Calculated properties

PBEsol predicts that the Hf-Zr-In-Al compound HfZrInAl (space group P4mm) has a density of states within about 0.4 eV of the Fermi level of 0.668 states/eV per atom.
BEEF-vdW predicts that a Sn_Ag⁰ center in Ag-Sn compound AgSn2 (space group I4/mmm) (27-atom cell) has a density of states within about 0.4 eV of the Fermi level of 0.408 states/eV per atom.
r²SCAN predicts that a Ge_As center (site 3 of 3) in lanthanum rhodium nickel arsenide (La2Rh3NiAs4) (space group P-4m2) (25% Ge) has a density of states within about 0.4 eV of the Fermi level of 0.613 states/eV per atom.
r2SCAN+rVV10 predicts that magnesium rhodium germanide (Mg3Rh3Ge) (space group R-3m) has a density of states within about 0.4 eV of the Fermi level of 0.200 states/eV per atom.
HSEsol predicts that the Ti-Mn-Rh compound Ti4MnRh3 (space group P4/mmm) (remark: doubtful: the cells may differ in a second way, such as a distortion that only some of them made, so their differences needn't come from the stated change) has a density of states within about 0.4 eV of the Fermi level of 0.502 states/eV per atom.
HSE06 gives the Hf-Sn compound Hf5Sn4 (space group P63/mcm) a density of states within about 0.4 eV of the Fermi level of 0.401 states/eV per atom.
r²SCAN predicts that the Ru-Co-Al compound RuCoAl2 (space group Pmm2) has a density of states within about 0.4 eV of the Fermi level of 0.538 states/eV per atom.
HSE12s predicts that a Bi_Mo center in tungsten titanium molybdenum sulfide (W2TiMoS8) (space group P3m1) (1 in 4) has a density of states within about 0.4 eV of the Fermi level of 0.167 states/eV per atom.